First-principles data

Q: What does PW91 give for a (100)-oriented Ni<sub>2</sub>CoSi<sub>6</sub> surface (space group I4/mmm) (thickness t = 3.8 Å)?
A: The E<sub>vac</sub> − E<sub>F</sub> is 4.40 eV.

Q: What does PBE0@PBE give for a neutral boron vacancy (V<sub>B</sub>) in cristobalite-type BAsO<sub>4</sub> (30-site supercell)?
A: The computed widest gap in the density of states around E<sub>F</sub> is 4.127 eV, the computed E<sub>LUMO</sub> − E<sub>HOMO</sub> is 4.127 eV, the total spin moment per cell is 1 μB and the maximum site-projected spin moment is 0.287 μB.

Q: What does PBEsol give for a (110)-oriented Cu<sub>2</sub>Ni<sub>2</sub>Co surface (space group I4/mmm) (thickness t = 7.0 Å)?
A: The density of states within about 0.2 eV of the Fermi energy is 0.960 states/eV per atom, the near-E<sub>F</sub> spin polarization is -64.25 % and the maximum site-projected spin moment is 1.847 μB.

Task: estimate the MACE-MPA-0 (machine-learned potential) result for ZrSiC2 (space group P63mc).
Answer: heat of formation 0.05 eV/atom

Q: What does HSE06@PBE give for gallium at the aluminum position (Ga<sub>Al</sub>) in AlIn<sub>3</sub>N<sub>4</sub> (space group Pm) (1/4 substitution)?
A: The computed widest gap in the density of states around E<sub>F</sub> is 1.248 eV and the computed E<sub>LUMO</sub> − E<sub>HOMO</sub> is 1.248 eV.

Task: estimate the vdW-DF-C09 result for an atomically thin sheet of Hf<sub>2</sub>Se<sub>3</sub>S<sub>3</sub> (space group Pm) (2 monolayers) (remark: doubtful).
Answer: VBM depth below vacuum 5.65 eV

Q: What does PBE give for MoZrTe<sub>8</sub> (space group P422)?
A: The cell length a is 6.586 Å and the lattice parameter c is 7.039 Å.

Task: estimate the PBE result for a (11-20)-oriented YTe surface (space group P6<sub>3</sub>/mmc) (thickness t = 8.5 Å).
Answer: ⟨d<sub>NN</sub>⟩ 3.022 Å, slab thickness between the outermost nuclei 6.834 Å and shortest interatomic contact 2.974 Å

Q: What does PBEsol give for neutral antisite selenium on the tin sublattice (Se<sub>Sn</sub>) (next to 3 S and 3 Se) in Sn<sub>4</sub>Se<sub>5</sub>S<sub>3</sub> (space group Cm) (24-site supercell)?
A: The computed widest gap in the density of states around E<sub>F</sub> is 0.249 eV and the computed E<sub>LUMO</sub> − E<sub>HOMO</sub> is 0.249 eV.

Task: estimate the PBE result for the (001) surface of Cd2P3I (space group C2/c) (11.1 Å film) (remark: doubtful: it includes the strain energy of another functional's geometry).
Answer: surface formation energy 0.57 J/m2

Q: What does HSE06@PBE give for a (100)-oriented ferroelectric orthorhombic HfO<sub>2</sub> surface (thickness t = 10.6 Å)?
A: The computed minimum direct band gap is 5.922 eV.
As measured, bulk HfO2 (phase not stated) has a smallest direct gap of 5.9 eV.

Task: estimate the PBE result for the (001) surface of InTe (space group Fm-3m) (6.3 Å film).
Answer: density of states within about 0.2 eV of the Fermi energy 0.388 states/eV per atom

Task: estimate the HSE06 result for a (11-20) film of TaN (about 7 Å thick, with W for the outermost Ta).
Answer: computed band gap 0.00 eV

Q: What does PBEsol give for a neutral N vacancy (site 2 of 2) in beta-Si3N4 (space group P63/m) (28-atom cell, N-rich)?
A: The E<sub>form</sub> is 5.55 eV.

Task: estimate the HSE06 result for a (100)-oriented In<sub>2</sub>Te<sub>5</sub> surface (space group I4/m) (thickness t = 12.0 Å).
Answer: computed band gap 1.68 eV

Q: What does optB88-vdW give for a (001)-oriented film of Cu<sub>2</sub>Ti (with a thickness of about 9 Å, orientation given in the ordered crystal's own axes)?
A: The E<sub>vac</sub> − E<sub>F</sub> is 4.50 eV.